formula  space group  case  functional  result
BaPdBi2  Cmcm, No. 63  -  r²SCAN  mass per unit volume 8.817 g/cm³; average nearest-neighbor distance 2.999 Å; length of lattice vector a 5.072 Å; unit-cell edge length b 19.18 Å; lattice parameter c 5.123 Å; average first-shell bond length around the Bi site 2.884 Å
YScC3N6  Cm  -  mBJ  computed bandgap 3.07 eV
ZrTa2NiSi4  Pmm2, No. 25  at 3 GPa  r²SCAN  volume 14.9 Å^3/atom
CuZrP2  P4/nmm  at 6 GPa  HSE06  near-Fermi-level density of states (DOS, window half-width ≈ 0.2 eV) 0.255 states/eV per atom
Sc2Mn2CSi2  C2/m  no spin  OFR2  near-Fermi-level density of states (DOS, window half-width ≈ 0.2 eV) 0.801 states/eV per atom
Cs2KVI6  Fm-3m, No. 225  -  AM05  degree of spin polarisation around EF 100 %; maximum spin magnetic moment on a single atom 2.173 μ_B
NbW3Ni4Ge4  Pm, No. 6  +1.5% biaxial strain in the (001) plane  PBEsol  volume 13.6 Å^3/atom
Sc4TiCd5  P4/mmm, No. 123  -  PBEsol  near-Fermi-level density of states (DOS, window half-width ≈ 0.2 eV) 1.099 states/eV per atom; degree of spin polarisation around EF -2.64 %; Voigt–Reuss–Hill shear modulus 34.91 GPa; Young's modulus (Voigt–Reuss–Hill average) 91.42 GPa; elastic modulus C11 95.97 GPa; elastic modulus C12 70.15 GPa